[PBEsol] GaB2As2Sb in Imm2: formation energy per atom = 0.15 eV atom⁻¹
[optB88-vdW] Sr3Pd6Sn3As2P in Fmm2 (remark: doubtful: it includes the strain energy of another functional's geometry): formation energy per atom = -0.76 eV atom⁻¹
[vdW-DF-cx] hafnium mononitride in P63/mmc (remark: doubtful: it includes the strain energy of another functional's geometry): formation energy per atom = -2.12 eV atom⁻¹ [experiment: HfN (Fm-3m): formation enthalpy = -369.3 kJ/mol (298 K)]
[r2SCAN] V5Al in Cmmm: formation energy per atom = -0.13 eV atom⁻¹
[PET-MAD-S 1.6 (machine-learned potential)] TaNb2Ru3GeSi2 in Amm2: formation energy per atom = -0.59 eV atom⁻¹
[r2SCAN] Au7Ag3 in C2/m: formation energy per atom = -0.06 eV atom⁻¹
[HSE06] HgZn2S3 in Imm2: formation energy per atom = -0.69 eV atom⁻¹
[r2SCAN] Ag3Cu7 in Pmmm: formation energy per atom = 0.05 eV atom⁻¹
[HSE06] Rb4KF5 in I4/m: formation energy per atom = -2.74 eV atom⁻¹
[HSE06] CsRbAg6Te3S in Cm: formation energy per atom = -0.49 eV atom⁻¹
[HSE06] LaNiSi2 in R-3m (remark: doubtful: it includes the strain energy of another functional's geometry): formation energy per atom = -0.84 eV atom⁻¹
[r2SCAN] Ti3PdPt2In3 in P-6: formation energy per atom = -0.62 eV atom⁻¹
[vdW-DF3-opt2] PtAg8 in I4/mmm (remark: doubtful: it includes the strain energy of another functional's geometry): formation energy per atom = -0.01 eV atom⁻¹
[r2SCAN] PbNbF6 in Fm-3m: formation energy per atom = -2.91 eV atom⁻¹
[optB88-vdW] Hf8Ni4AsP3 in Cm (remark: doubtful: it includes the strain energy of another functional's geometry): formation energy per atom = -0.91 eV atom⁻¹
[r²SCAN+SOC] GaSnBi in I4mm: formation energy per atom = 0.23 eV atom⁻¹
[PBEsol] Pt2Ni3Sn4 in P3m1: formation energy per atom = -0.40 eV atom⁻¹
[r²SCAN+D3(BJ)] CuV2F12 in P-1: formation energy per atom = -2.70 eV atom⁻¹
[mBEEF] BaAgAuF12 in Pmm2 (remark: doubtful: it includes the strain energy of another functional's geometry): formation energy per atom = -1.64 eV atom⁻¹
[HSE06] Li2CaY3S6 in C2/m: formation energy per atom = -2.13 eV atom⁻¹
[PET-OMAD-S (machine-learned potential)] Sr2YAgSe4 in P2/m: formation energy per atom = -1.58 eV atom⁻¹
[r²SCAN+D3(BJ)] As7P in P1: formation energy per atom = 0.01 eV atom⁻¹
[r2SCAN] IrRhAu4Zn10 in Cmmm (remark: doubtful: it includes the strain energy of another functional's geometry): formation energy per atom = -0.24 eV atom⁻¹
[PBEsol] La9Ga4 in I4/m: formation energy per atom = -0.39 eV atom⁻¹